Simulation summary

Compound	Space group	System	Functional	Remark	Result
monoclinic SrAu₂Sn₂	P2₁/m	-	r2SCAN	-	cell volume per atom 25.2 A^3/atom
cubic Mo₆IrPt	Pm3̄	Fe incorporated on the Ir sublattice (Fe_Ir), 1/4 substitution	r2SCAN	-	ΔE_sub 0.46 eV
NiAgAl2	P4/mmm	(110) surface, 12.3 Å film	HSE06	-	calculated band-gap energy 0.00 eV
CaRh2Si2	I4/mmm	Al substituting for Si, 1 in 10	optB88-vdW	doubtful: it includes the strain energy of another functional's geometry	ΔE_sub 0.19 eV
monoclinic Cr₃Pd₇(110) surface	C2/m	14.9 Å slab	vdW-DF2	not the ground state	calculated band-gap energy 0.00 eV
monoclinic In₅GaPSb₅	Cm	neutral missing In atom (v_In) (site 1 of 5), 36 atoms per supercell	r2SCAN	-	calculated electronic gap between occupied and empty levels 0.000 eV
CuMnAs	P4/nmm	Mg substituting for Mn, 1 in 8	PBEsol	-	density of states within about 0.4 eV of the Fermi energy 0.451 states/eV per atom; DOS spin polarization near EF -12.12 %; cell spin magnetic moment 4.15 μ_B; maximum local spin moment 3.203 μ_B
triclinic Y₃Au₇Ga₄	P1̄	-	r2SCAN+SOC	-	density of states within about 0.4 eV of the Fermi energy 0.447 states/eV per atom